Computed values

Task: estimate the r2SCAN on HSE06 geometries result for the point defect v_{O} in low quartz (silica) (charge -1, spin 1/2, about C1 symmetry, nucleus: O with 2 Si at 1.58 to 1.70 Å, 1.7 Å from the atom with the most spin) (remark: a lower, rearranged state exists; in a test radical the isotropic part was over 25% off the all-electron value).
Answer: Fermi contact hyperfine coupling a_iso of ¹⁷O -115 MHz and oxygen-17 anisotropic hyperfine constant b, defined by A∥ = a + 2b -9.81 MHz

Q: What does hybrid DFT (HSE06) give for the In_{Hf}-v_{O} complex in monoclinic hafnium oxide (charge -2, spin 1/2, on the O site with 3 Hf at a mean 2.08 Å, about C1 symmetry, nucleus: O with 3 Hf at 2.04 to 2.14 Å, 3.78 Å from the atom with the most spin)?
A: The Fermi contact hyperfine coupling a_iso of ¹⁷O is -9.62 MHz, the oxygen-17 anisotropic hyperfine constant b, defined by A∥ = a + 2b is -1.15 MHz, the e²qQ/h for ¹⁷O is 1.24 MHz, the EFG asymmetry parameter η is 0.45, the spin-up minus spin-down electron count in the atom's Voronoi cell is 0.019 electrons and the PAW-sphere s spin population of the atom is 0.001 electrons.

Q: What does PBEsol on HSE06 geometries give for the Ge_{Ga}-v_{Ga} complex in β-gallium oxide [C2/m] (charge -1, spin 1/2, on the Ga site with 4 O at a mean 1.84 Å and the Ga site with 4 O at a mean 1.84 Å, about Cs symmetry, nucleus: O with 3 Ga at 2.01 to 2.07 Å, with the most spin) (remark: this charge is never the stable one)?
A: The Fermi contact hyperfine coupling a_iso of ¹⁷O is -23.7 MHz, the oxygen-17 anisotropic hyperfine constant b, defined by A∥ = a + 2b is -89.5 MHz, the e²qQ/h for ¹⁷O is -8.22 MHz and the spin-up minus spin-down electron count in the atom's Voronoi cell is 0.607 electrons.

Task: estimate the hybrid DFT (HSE06) result for the O_{i}-O_{i} complex in HZO (HfZrO4) [Pc] (polar orthorhombic phase, Hf and Zr in alternate (001) planes, charge +1, spin 1/2, about C1 symmetry, nucleus: O with 2 Hf at 2.04 to 2.15 Å and 1 Zr at 2.19 Å, 2.44 Å from the atom with the most spin) (remark: this charge is never the stable one).
Answer: Fermi contact hyperfine coupling a_iso of ¹⁷O -6.73 MHz, oxygen-17 anisotropic hyperfine constant b, defined by A∥ = a + 2b -9.12 MHz, e²qQ/h for ¹⁷O 1.32 MHz, EFG asymmetry parameter η 0.79, spin-up minus spin-down electron count in the atom's Voronoi cell 0.051 electrons and PAW-sphere s spin population of the atom 0.001 electrons

Task: estimate the PBEsol on HSE06 geometries result for a vacancy of O next to interstitial H in monoclinic ZrO2 [P21/c] (charge -2, spin 1/2, on the O site with 4 Zr at a mean 2.21 Å, about C1 symmetry, nucleus: O with 4 Zr at 2.13 to 2.29 Å, 2.29 Å from the atom with the most spin).
Answer: Fermi contact hyperfine coupling a_iso of ¹⁷O -1.70 MHz, oxygen-17 anisotropic hyperfine constant b, defined by A∥ = a + 2b -2.69 MHz, e²qQ/h for ¹⁷O -0.56 MHz and spin-up minus spin-down electron count in the atom's Voronoi cell 0.034 electrons

Q: What does hybrid DFT (HSE06) give for the N_{O}-H_{i} complex in alpha-alumina [R-3c] (charge -1, spin 1/2, about C1 symmetry, nucleus: O with 4 Al at 1.87 to 1.98 Å and 1 H at 2.04 Å, 2.04 Å from the atom with the most spin, mean of 2 alike) (remark: this charge is never the stable one)?
A: The Fermi contact hyperfine coupling a_iso of ¹⁷O is -39.1 MHz, the oxygen-17 anisotropic hyperfine constant b, defined by A∥ = a + 2b is -9.12 MHz, the e²qQ/h for ¹⁷O is 2.31 MHz, the EFG asymmetry parameter η is 0.50, the spin-up minus spin-down electron count in the atom's Voronoi cell is 0.050 electrons and the PAW-sphere s spin population of the atom is 0.005 electrons.

Task: estimate the hybrid DFT (HSE06) result for the point defect Co_{Ga} in IGZO (InGaZnO4) [P2/m] (Ga and Zn ordered in rows, charge +1, spin 3/2, about Cs symmetry, nucleus: O with 1 Co at 1.84 Å and 3 In at 2.31 to 2.32 Å, 1.84 Å from the atom with the most spin) (remark: the ground state is unsure).
Answer: Fermi contact hyperfine coupling a_iso of ¹⁷O -6.03 MHz, oxygen-17 anisotropic hyperfine constant b, defined by A∥ = a + 2b 7.30 MHz, e²qQ/h for ¹⁷O -7.10 MHz, EFG asymmetry parameter η 0.15, spin-up minus spin-down electron count in the atom's Voronoi cell -0.056 electrons and PAW-sphere s spin population of the atom 0.001 electrons

Task: estimate the DD-PBE0 on HSE06 geometries result for the point defect Cu_{Ti} in rutile titanium dioxide (charge +2, spin 5/2, about C1 symmetry, nucleus: O with 2 Ti at 1.89 to 1.99 Å and 1 Cu at 1.96 Å, 1.96 Å from the atom with the most spin, mean of 2 alike) (remark: a lower, rearranged state exists).
Answer: Fermi contact hyperfine coupling a_iso of ¹⁷O -14.6 MHz, oxygen-17 anisotropic hyperfine constant b, defined by A∥ = a + 2b -4.69 MHz, e²qQ/h for ¹⁷O -4.60 MHz and spin-up minus spin-down electron count in the atom's Voronoi cell 0.172 electrons

Task: estimate the DD-PBE0 on HSE06 geometries result for the point defect Zn_{Si} in disilicon dinitride oxide (Si2N2O) [Cmc21] (charge +1, spin 3/2, about C1 symmetry, nucleus: O with 1 Si at 1.58 Å and 1 Zn at 1.81 Å, 2.97 Å from the atom with the most spin) (remark: not fully relaxed).
Answer: Fermi contact hyperfine coupling a_iso of ¹⁷O -4.83 MHz, oxygen-17 anisotropic hyperfine constant b, defined by A∥ = a + 2b -2.40 MHz, e²qQ/h for ¹⁷O -3.87 MHz and spin-up minus spin-down electron count in the atom's Voronoi cell 0.043 electrons

Q: What does DD-PBE0 on HSE06 geometries give for Ti on In's site next to a vacancy of In in bixbyite In2O3 [Ia-3] (charge -1, spin 1/2, on the In site with 6 O at a mean 2.18 Å and the In site with 6 O at a mean 2.19 Å, about C1 symmetry, nucleus: O with 4 In at 2.17 to 2.25 Å, 2.72 Å from the atom with the most spin) (remark: this charge is never the stable one)?
A: The Fermi contact hyperfine coupling a_iso of ¹⁷O is -4.48 MHz, the oxygen-17 anisotropic hyperfine constant b, defined by A∥ = a + 2b is -8.91 MHz, the e²qQ/h for ¹⁷O is 1.94 MHz and the spin-up minus spin-down electron count in the atom's Voronoi cell is 0.047 electrons.

Task: estimate the PBEsol on HSE06 geometries result for the N_{O}-v_{Zn} complex in zinc oxide (ZnO) (charge +1, spin 1, about C1 symmetry, nucleus: O with 4 Zn at 1.93 to 1.99 Å, 3.38 Å from the atom with the most spin).
Answer: Fermi contact hyperfine coupling a_iso of ¹⁷O -4.54 MHz, oxygen-17 anisotropic hyperfine constant b, defined by A∥ = a + 2b -1.53 MHz, e²qQ/h for ¹⁷O -0.67 MHz and spin-up minus spin-down electron count in the atom's Voronoi cell 0.018 electrons

Q: What does r2SCAN on HSE06 geometries give for the H_{i}-O_{i} complex in β-silicon nitride (charge 0, spin 1/2, about C1 symmetry, nucleus: O with 1 H at 0.97 Å, part of the defect and with the most spin) (remark: this charge is never the stable one; in a test radical the isotropic part was over 25% off the all-electron value)?
A: The Fermi contact hyperfine coupling a_iso of ¹⁷O is -87.1 MHz and the oxygen-17 anisotropic hyperfine constant b, defined by A∥ = a + 2b is -99.6 MHz.

Q: What does PBEsol on HSE06 geometries give for the point defect C_{O} in magnesium oxide (MgO) (charge +2, spin 1, about C2v symmetry, nucleus: O with 6 Mg at 1.92 to 2.16 Å, 3.11 Å from the atom with the most spin, mean of 2 alike) (remark: this charge is never the stable one)?
A: The Fermi contact hyperfine coupling a_iso of ¹⁷O is -2.90 MHz, the oxygen-17 anisotropic hyperfine constant b, defined by A∥ = a + 2b is -2.20 MHz, the e²qQ/h for ¹⁷O is -0.56 MHz and the spin-up minus spin-down electron count in the atom's Voronoi cell is 0.025 electrons.